First-principles data

crystal, space group, method, result
LiGeBr3, #62, r²SCAN+rVV10, larger of the average electron and hole effective masses 2.18 m_0; electron–hole mass asymmetry (larger mean mass divided by smaller) 2.29
Mg3Ga2As4, C2, r²SCAN+rVV10, larger of the average electron and hole effective masses 0.49 m_0
CuZnSn3P5, #1, r²SCAN+rVV10, larger of the average electron and hole effective masses 0.33 m_0
stannite-type Cu2ZnSiSe4, -, DFT-r2SCAN, larger of the average electron and hole effective masses 0.72 m_0